Simulation summary

- orthorhombic LaInO3 (Pnma), (100) surface, ending in 2 O over LaO: DFT-r2SCAN filled surface-state position with respect to the VB maximum 0.18 eV, unoccupied surface-state position below the conduction band edge 0.55 eV, mean of the two principal surface stresses (tension positive) 1.0 N/m
- Ba5TeSe4 (1 0 5) (Immm), outermost layer Ba5TeSe4, subsurface Ba5TeSe4: r²SCAN+rVV10 filled surface-state position with respect to the VB maximum 0.10 eV, mean of the two principal surface stresses (tension positive) 0.6 N/m
- KClO3 (chlorate of potash) (Pnma), (0 1 0) face, outermost layer O, subsurface KClO: DFT-r2SCAN filled surface-state position with respect to the VB maximum 0.32 eV, mean of the two principal surface stresses (tension positive) -0.1 N/m
- PtP2O7 (platinum pyrophosphate) (P2_1/c), (0 0 1) face, outermost layer half a layer of O, subsurface O, P, PO2, half a layer of O and O: DFT-r2SCAN filled surface-state position with respect to the VB maximum 0.70 eV, unoccupied surface-state position below the conduction band edge 0.84 eV, mean of the two principal surface stresses (tension positive) 0.2 N/m
- Na5WO4N (1 1 0) (Cmc2_1), outermost layer half a layer of Na, subsurface N, O, half a layer of Na and NaWO: DFT-r2SCAN filled surface-state position with respect to the VB maximum 0.33 eV, unoccupied surface-state position below the conduction band edge 0.66 eV, mean of the two principal surface stresses (tension positive) 0.1 N/m
- Ba2CaO2F2 (1 0 1) (I4/mmm), outermost layer half a layer of CaO, subsurface F: DFT-r2SCAN filled surface-state position with respect to the VB maximum 0.14 eV, unoccupied surface-state position below the conduction band edge 0.40 eV, mean of the two principal surface stresses (tension positive) 0.3 N/m
- orthorhombic perovskite scandium aluminate (0 0 1), outermost layer O, subsurface 2 O and Sc: DFT-r2SCAN filled surface-state position with respect to the VB maximum 0.10 eV, unoccupied surface-state position below the conduction band edge 0.77 eV, mean of the two principal surface stresses (tension positive) 6.1 N/m
- MgZnS2 (Pmc21), (010) surface, ending in ZnS over MgS: DFT-r2SCAN filled surface-state position with respect to the VB maximum 0.19 eV, mean of the two principal surface stresses (tension positive) 0.0 N/m